compound & case & theory & remark & CTL (+1/-1) relative to the o-HfO$_{2}$ VBM [eV] \\
\hline
hydrogen interstitial near the interface between orthorhombic HfO$_{2}$(100) and amorphous SiO$_{2}$ & site in a-SiO$_{2}$ at 1.0 Å from interface no. 2, bound to 1 O in the +1 state and to 1 Hf plus 1 Si in the -1 state & r2SCAN & one site in one model; the same calculation in HSE06 missed its lab check & 3.69 \\